| Compound | Symmetry | Case | Method | Remark | Result |
|---|---|---|---|---|---|
| monoclinic S3 Se1 Sn4 Te4 | Cm | +2.4% [010]/[100] shear strain | rev-vdW-DF2 | - | calculated VBM–CBM gap 0.00 eV |
| tetragonal C2 Si1 Ti1 | P-4m2 | - | MS2 | doubtful: it includes the strain energy of another functional's geometry | ΔHf -0.02 eV per atom |
| Ba3CaLa2N4 | Pm | at 3 GPa | BEEF-vdW | - | density of states N(E) averaged over approximately EF ± 0.2 eV 0.341 states/eV per atom |
| orthorhombic magnesium yttrium telluride Mg3YTe4 | Cmmm | - | LDA | - | density of states N(E) averaged over approximately EF ± 0.2 eV 0.366 states/eV per atom |
| orthorhombic potassium metaaluminate | Pbca | under biaxial strain of -1.6% in the (001) plane | r2SCAN | - | CBM effective mass 0.43 mₑ |
| cubic Zr4Co5Ag3Sn4 intermetallic | P-43m | - | r2SCAN | - | mean atomic volume 17.0 Å³ per atom |
| tetragonal C2 In4 S1 Se1 | I-4 | - | HSE06 | - | calculated direct gap Eg,dir 1.307 eV; hole effective mass mh* harmonically averaged over directions 0.223 mₑ |
| Ir4HgGa3 | P4/mmm | - | PBEsol | - | 589 nm reflectivity 47.81 %; refractive index at a wavelength of 589 nm 3.004; imaginary refractive index (589 nm) 2.644; refractive index at a wavelength of 193 nm 2.515; imaginary refractive index (193 nm) 2.220 |
| EuFCl | P4/nmm | - | TASK | - | max. atomic spin moment ms 6.625 μB |
| cubic trilithium nitride | Pm-3m | - | mTASK | - | median of the optical transition energies 4.599 eV |
| trigonal Fe9Al2Pt intermetallic | P-3m1 | - | r2SCAN | - | density of states N(E) averaged over approximately EF ± 0.4 eV 0.666 states/eV per atom; spin polarization ratio near the Fermi energy -55.45 %; max. atomic spin moment ms 2.885 μB |
| monoclinic In1 S1 Sc3 Te5 | Cm | - | rVV10 | - | mean atomic volume 30.7 Å³ per atom |
| tetragonal Zn2ScPd3 intermetallic | P4/mmm | - | PBEsol | - | crystal density 9.169 g cm⁻³; average nearest-neighbor distance 2.680 Å; cell parameter a 3.225 Å; lattice parameter c 8.621 Å; mean distance between the zinc site and the 14 closest atoms 2.852 Å |
| TaTi2O6 | P312 | - | SevenNet-l3i5 (machine-learned potential) | without LO-TO splitting | maximum zone-center phonon frequency (no LO-TO splitting) 650 1/cm |
| hexagonal hafnium zirconium carbide HfZr5C6 | P6/mmm | - | PBEsol | - | ΔHf -0.17 eV per atom |
| PdCr2Te4 | C2/m | - | PET-OMat-S (machine-learned potential) | not the ground state | frequency of the lowest Γ-point optical mode (negative values denote imaginary frequencies) 62.94 1/cm |
| tetragonal Ti2RuNiBi2 intermetallic | I-42d | fixed Zr2RuNiBi2 cell | HSE06 | - | average nearest-neighbor distance 2.665 Å; mean distance between the titanium site and the 4 closest atoms 2.728 Å |
| Ba4Al2Ge2AsP | Pm | - | LAK | - | median of the optical transition energies 2.313 eV |
| tetragonal sodium uranium oxide Na4UO5 | I4/m | - | HSE06 | - | calculated direct gap Eg,dir 4.278 eV; hole effective mass mh* harmonically averaged over directions 3.097 mₑ |
| HgZn6S7 | R3m | - | HSE06 | - | calculated VBM–CBM gap 2.03 eV |
| trigonal As1 I1 Te1 | P3m1 | - | r2SCAN+D3(BJ) | - | mean atomic volume 31.9 Å³ per atom |
| monoclinic As1 La4 Sn1 Te2 | P2/m | - | PBEsol | - | ΔHf -1.41 eV per atom |
| triclinic C22H4F8O2 | P-1 | under 6 GPa pressure | r2SCAN+D3(BJ) | without LO-TO splitting | maximum zone-center phonon frequency (no LO-TO splitting) 3334 1/cm |
| C4H12Br2CuN20 | P4nc | on the lattice of C4H12Cl2CuN20 | PBEsol+DMFT | - | maximum PM-phase persistent d-shell moment 0.752 μB; max. d-shell μ_inst 0.887 μB |
| tetragonal platinum copper phosphide Pt5CuP | P4/mmm | ε = +2.4% along [100], all other strain components zero | PET-MAD-S 1.6 (machine-learned potential) | - | E(ε) − E(0) 7.332 meV atom⁻¹; applied uniaxial stress (σ > 0 for tension) 6.431 GPa |
| cubic YGa12 intermetallic | Fm-3m | - | LDA | doubtful: it includes the strain energy of another functional's geometry | ΔHf 0.07 eV per atom |
| Ta2NiAs | P21/m | - | LDA | - | density of states N(E) averaged over approximately EF ± 0.2 eV 0.519 states/eV per atom |
| La4Pb2O | I4/mmm | -3.6% uniaxial strain along [100] | r2SCAN | - | mean atomic volume 30.0 Å³ per atom |
| CrRuFe2 | P4/mmm | +1.6% uniaxial strain along [110] | BEEF-vdW | doubtful | density of states N(E) averaged over approximately EF ± 0.2 eV 1.206 states/eV per atom; average Fermi velocity 3.053 10⁵ m/s; spin polarization ratio near the Fermi energy -25.11 %; max. atomic spin moment ms 2.196 μB; E(ε) − E(0) 2.325 meV atom⁻¹; applied uniaxial stress (σ > 0 for tension) 3.686 GPa |
| wurtzite-derived Mg2PN3 | - | - | SCAN | - | hole effective mass mh* harmonically averaged over directions 1.164 mₑ |
| triclinic Mg4 S1 Se4 Sn4 Te3 | P1 | - | PET-OMat-S (machine-learned potential) | - | ΔHf -0.69 eV per atom |
| tetragonal Al2 Cu1 Mn1 Pt2 Ti2 | P-4m2 | - | MS1 | - | density of states N(E) averaged over approximately EF ± 0.2 eV 0.258 states/eV per atom |